Task: estimate the HSE06 on r2SCAN geometries result for an Cu atom dissolved interstitially in amorphous SiO<sub>2</sub> (charge +1, mean over cells) (remark: the same calculation in r2SCAN missed its lab check; a learned potential made the glass).
Answer: migration barrier over 10 Å from the lowest-energy site 0.61 eV

Task: estimate the r2SCAN result for (110) cleavage of Ag in Fm-3m, no. 225 (remark: this method missed its lab check; leaves out plastic flow and lattice trapping).
Answer: ideally brittle (Griffith) mode I toughness, minimised over crack front orientation 0.408 MPa m^0.5 and maximum Griffith mode-I fracture toughness over crack-front directions 0.456 MPa m^0.5

Task: estimate the scalar-relativistic r2SCAN result for an isolated system of one neutral niobium atom and one neutral tin atom (lowest electronic state found).
Answer: HOMO eigenvalue at an interatomic distance of 2.4 Å -4.27 eV

Q: What does optB88-vdW//rev-vdW-DF2 give for SiCl<sub>2</sub>/Ni(111) (remark: the same calculation in rev-vdW-DF2 missed its lab check)?
A: The adsorbate binding energy (negative = attractive) is -2.81 eV and the formation energy w.r.t. HCl(g) + SiH<sub>4</sub>(g) + H<sub>2</sub>(g) is -3.06 eV.

Task: estimate the r2SCAN (VASP) result for platinum on an aluminum site at a coherent twin boundary (CTB) on (111) in Al in Fm-3m, no. 225.
Answer: net atomic charge of Pt from Bader analysis, site nearest the fault plane -3.3 e, d<sub>min</sub>(Pt–Al) at the site closest to the fault plane 2.785 Å, distance of the Pt atom from its nominal position when occupying the site nearest the fault plane 0.00 Å, Bader charge on Pt in the bulk-like region far from the fault -3.3 e, shortest nearest-neighbour distance d(Pt–Al) at a site remote from the fault 2.781 Å and Pt off-site displacement (far from the fault plane) 0.00 Å

Q: What does transition-state theory on r2SCAN+rVV10 give for the reaction Mo(CO)6 → Mo(CO)5* + CO* at a full inhibitor layer of methanethiol (bound by MeSH → CH3S* + ½ H2; 7.8 per nm²) on clean Mo(110) (1.54 nm² cell, gas at 10 Pa) (remark: not checked against measurements; from a constrained structure, not a true saddle; with estimated vibrations)?
A: The Arrhenius activation energy for reaction from the adsorbed state (250 °C) is 1.02 eV, the log10 of the forward prefactor in s⁻¹ at 250 °C, with the adsorbed state as the initial state is 9.0, the base-10 logarithm of the unimolecular rate constant from the adsorbed state in s⁻¹ at 250 °C is -0.9, the common logarithm of the rate coefficient for the reverse process (per second) at 250 °C is 10.2 and the lg(r<sub>f</sub> / s⁻¹) per site, reverse reaction excluded, T = 250 °C is -9.8.

Q: What does r2SCAN+rVV10 give for the reaction Sn (adatom) + Si (top layer) → Sn (top layer) + Si (adatom) (an adatom's exchange into the top layer) on clean Si(001)-2×1 with −1.5% in-plane biaxial strain (2.29 nm² cell) (remark: a bare dimer is flat rather than buckled in some state)?
A: The zero-point correction to the activation barrier (from an intermediate) is -0.02 eV and the ZPE contribution to the reaction energy ΔE is 0.00 eV.

Task: estimate the LAK with a full core hole on r2SCAN geometries result for an O atom (neighbours Ga at 1.85 Å (which has 4 O), In at 2.11 Å (5 O), In at 2.13 Å (6 O)) in amorphous multicomponent oxide with In, Ga and Zn cations in a mole ratio of 3:1:2 (defect-free, quenched sample 4, 1 eV broadening, energy scale calibrated to ZnO's measured peak) (remark: not checked against measurements; a learned potential made the glass).
Answer: O K-edge absorption intensity at the top of peak 1 of 2 (as a cross section) 0.76 Mb and σ<sub>abs</sub> at O K-edge peak 2 of 2 1.24 Mb

Q: What does rev-vdW-DF2 give for cobalt cluster (n = 2) on a bare GaAs(110) substrate (lowest form found, including any reaction with the surface) (remark: the same calculation in r2SCAN+rVV10 missed its lab check; an atom lies within the surface; it reacts with the surface, and a lower structure may well be missing)?
A: The island binding energy per atom with respect to well-separated adatoms (> 0 if bound) is 0.51 eV, the energy per atom relative to the bulk metal is 1.31 eV and the per-atom atomization energy of the supported cluster, to free atoms and the bare surface is 3.86 eV.

Q: What does rev-vdW-DF2//r2SCAN+rVV10 give for the etch step (*Si)2SiF2 + HF(g) → (*Si)SiF3 + *SiH (HF breaking the Si-Si back bond; once the site has reacted with 1 HF) on Si(111) with every top Si atom bearing a single H (1.15 nm² cell) (remark: r2SCAN+rVV10 missed its lab check on barriers)?
A: The activation energy from the adsorbed state is 1.23 eV, the E<sub>TS</sub> − E<sub>separated</sub> reactants is 0.98 eV and the activation energy of the reverse reaction is 2.05 eV.

Q: What does harmonic transition-state theory on rev-vdW-DF2 give for the reaction cyclo[CH(O)CH2CH2CHCHCH2CH2CH]* → cod* + O* on Rh(111) (cod: 1,5-cyclooctadiene) (remark: this method missed its lab check on barriers)?
A: The log10 of the rate constant of the forward reaction in s⁻¹ at 200 °C is 5.5, the log10 of the rate constant of the forward reaction in s⁻¹ at 300 °C is 6.8, the log10 of the rate constant of the forward reaction in s⁻¹ at 400 °C is 7.8 and the log10 of the reverse rate constant in s⁻¹ at 300 °C, per site at unit coverages is 0.7.

Q: What does RPBE on rescaled rev-vdW-DF2 geometries give for Ge in place of one Al atom 4.7 Å below the Al-terminated θ-CuAl2(001) surface (remark: the same calculation in rev-vdW-DF2 missed its lab check on pure metals; not fully relaxed; run without spin, though it may be magnetic)?
A: The substitution energy E<sub>sub</sub> (Ge on the Al site, elemental solid reference states) is 0.50 eV.